Computed values

crystal	symmetry	system	method	remark	result
NaMgBO3	C2/c	p-type transport	HSE06 + spin-orbit coupling	-	Seebeck coefficient (1e+18 cm⁻³ doping, 600 K) 724 uV/K; Seebeck coefficient (1e+19 cm⁻³ doping, 600 K) 526 uV/K; Seebeck coefficient (1e+20 cm⁻³ doping, 600 K) 330 uV/K; Seebeck coefficient (1e+21 cm⁻³ doping, 600 K) 150 uV/K
αII-VO(PO4)	-	conduction electrons	HSE06 + spin-orbit coupling	The electrons are so heavy that they may hop rather than move in bands, which the calculation assumes	Seebeck coefficient (1e+18 cm⁻³ doping, 900 K) -860 uV/K; Seebeck coefficient (1e+19 cm⁻³ doping, 900 K) -662 uV/K; Seebeck coefficient (1e+20 cm⁻³ doping, 900 K) -464 uV/K; Seebeck coefficient (1e+21 cm⁻³ doping, 900 K) -264 uV/K
GaAl7N8	Cm	-	r2SCAN	-	high-frequency dielectric constant 4.34; lattice contribution to the static dielectric constant 4.03; index of refraction (n) 2.08; Δn 0.042; normal-incidence reflectance below the band gap 0.123; electronic polarizability α_e 21.2 Å³ per formula unit
ZrTi2Ni9	R-3m	-	r2SCAN	-	ħω_max 38 meV
Ca3Mn2Si3O12	I41/a	at 300 K	r2SCAN+U	-	force from third-order IFCs as % of that from second-order IFCs at classical thermal displacements 14; percent of heat-carrying phonon scattering due to four-phonon processes 6; percentage contribution of tunneling to thermal conductivity 36
LaDy3S6	P21/m	-	r2SCAN	4f levels left out	theoretical E_g (direct) 1.37 eV
LaOS	Cmce	temperature: 300 K	r2SCAN	-	phononic part of the thermal conductivity for heat flow along the crystallographic a axis 3.8 W/(m·K); phonon thermal conductivity along b 7.1 W/(m·K); κ_L,c 6.9 W/(m·K)
CaLaMnNbO6	Pc	-	r2SCAN+U and HSE06	-	ω_LO,max 727 cm^-1
GaTe	R3m	-	r2SCAN+rVV10	-	one-dimensional rms displacement of Ga atoms at 0 K 0.046 Å; one-dimensional rms displacement of Te atoms at 0 K 0.041 Å
SrCu(SeO3)2	C2/c	-	r2SCAN and HSE06	-	ω_LO,max 865 cm^-1
Ca(PF6)2	P-4m2	-	r2SCAN+rVV10 and r2SCAN	-	mean optical dielectric constant 1.86
C10H18MnN2O8	P21/c	-	r2SCAN+rVV10	-	average phonon frequency of the N atoms 777 cm^-1; average phonon frequency of the H atoms 1664 cm^-1; average phonon frequency of the Mn atoms 181 cm^-1; average phonon frequency of the C atoms 840 cm^-1; average phonon frequency of the O atoms 452 cm^-1